An ordered monolayer of the alcohol C4H10O (R-OH → RO* + ½ H2, R = butyl) on bare Al(111) (4.15 molecules per nm², 2 per cell) was studied in r²SCAN+rVV10 on rev-vdW-DF2 geometries (remark: not checked against measurements), where its bare-substrate work function equals 4.15 eV.
Within rev-vdW-DF2, an ordered monolayer of the thiol C18H38S (R-SH → RS* + ½ H2, R = octadecyl) on bare θ-TaN(0001), ending in Ta (areal density 3.84 nm⁻², 2-molecule supercell) (remark: not checked against measurements) is found to have a bare-substrate work function of 5.26 eV.
An ordered monolayer of the phosphonic acid C18H39O3P (R-PO(OH)2 → RPO3H* + ½ H2, R = octadecyl) on clean Nb(110) (areal density 4.34 nm⁻², 1-molecule supercell) was studied in optB88-vdW on rev-vdW-DF2 geometries (remark: not checked against measurements; noisy by about 0.05 eV), where its bare-substrate work function equals 4.71 eV.